Calculated properties

hole polaron in corundum Al2O3 strained by −1% and −1% by VASP (tuned hybrid, single points) → energy lowering from the delocalized to the self-trapped state 0.712 eV, barrier for a single hop 0.282 eV, photoionization energy of the trapped carrier 2.68 eV
hole polaron in corundum Ga2O3 strained by +1% and 0% by our DFT code (PBEsol+U) → energy lowering from the delocalized to the self-trapped state 1.11 eV, barrier for a single hop 0.521 eV, photoionization energy of the trapped carrier 2.88 eV